Calculated properties

Task: estimate the DFT-HSE06 result for rhenium on the zirconium site (Re_Zr) in monoclinic zirconium oxide in P2_1/c, #14 (spin magnetic moments of 1 and 2 μB in charge states +2 and +1, respectively) (remark: the host also self-traps holes; such barriers missed their lab check, and real ones can be far lower).
Answer: activation barrier for capture of a hole at charge +1, Marcus model 0.26 eV

Task: estimate the HISS result for Sc on Si's site in diamond cubic Si in Fd-3m (net spin 0 μB at charge +1 and 1 μB at charge 0, in a metastable form at charge +1) (remark: from an extrapolated curve; such barriers missed their lab check, and real ones can be far lower).
Answer: activation barrier for capture of a hole at charge 0, Marcus model 0.04 eV

Q: What does DFT-HSE06 give for an oxygen monovacancy (V_O) in α-quartz silicon dioxide in P3_221, #154 (spin magnetic moments of 0 and 1 μB in charge states +2 and +1, respectively) (remark: one charge is never the lowest (negative U); other motions may carry the capture; the carrier changes its orbital on the way; one vibration describes it poorly; such barriers missed their lab check, and real ones can be far lower)?
A: The electron capture barrier from Marcus theory (initial charge state +2) is 0.39 eV.

Q: What does HISS give for nitrogen on the oxygen site (N_O) in beta-gallia (at the O site with 4 Ga neighbors (average distance 2.01 Å), spin moment 1 μB in the 0 charge state and 0 μB in the -1 charge state, with the 0 charge state in a metastable structure) (remark: the host also self-traps holes; such barriers missed their lab check, and real ones can be far lower)?
A: The activation barrier for capture of a hole at charge -1, Marcus model is 0.10 eV.